Calculated properties

With DFT-HSE06, we obtain for a nanosheet of LiAlP2S6 a computed widest gap near the Fermi level of 3.949 eV and a computed gap between filled and empty levels of 3.949 eV.